According to transition-state theory on PBEsol with r2SCAN+rVV10's prefactor, a single Mg adatom at a close-packed step of Ir(100) (remark: the same calculation in r2SCAN+rVV10 missed its lab check on barriers) has a rate per path of hopping on the terrace (25 °C) of 150 s⁻¹, a rate per path of hopping on the terrace (100 °C) of 19000 s⁻¹, a rate per path of hopping on the terrace (250 °C) of 5e+06 s⁻¹ and a rate per path of hopping on the terrace (400 °C) of 1.1e+08 s⁻¹.